DFT results

Crystal	Space group	Functional	3d-projected local density of states at the Fermi level per eV per manganese atom	4s-projected local density of states at the Fermi level per eV per gallium atom	4p-projected local density of states at the Fermi level per eV per gallium atom	3p-projected local density of states at the Fermi level per eV per aluminum atom
ordered MnGa<sub>0.5</sub>Al<sub>0.5</sub>	P4/mmm	r2SCAN meta-GGA	0.41	0.007	0.20	0.20